Crystal & Space group & System & Functional & Remark & Step dipole per period along the edge (positive values lower the work function) [D] \\
\hline
Co & #225 & ledge along [011] on the (100)-oriented surface, no reconstruction, monolayer-high, from the (3 -1 1) vicinal surface with 3.7 Å wide terraces & PBEsol & such dipoles came out smaller than the few measured ones & 0.061 \\